First-principles data

Task: estimate the LAK result for Al₂Co₄NbTa (space group P4/mmm, No. 123) (remark: doubtful: it includes the strain energy of another functional's geometry).
Answer: energy of mixing from NbCo2Al and TaCo2Al in the Fm-3m structure -0.169 meV/atom